- Rh (Fm-3m, no. 225), (111) cleavage through a layer of substitutional Ru on Rh sites, 1 Ru per 4 primitive in-plane unit cells (planar density 4.0 × 10¹⁴ cm⁻²), electrically neutral cell, cleaved between layers initially 2.19 Å apart, Ru on the relaxed fracture surface: DFT-r2SCAN (remark: may be of another magnetic state; r2SCAN probably overstates the clean faces' magnetism) electron work function (of the face with Ru) 5.14 eV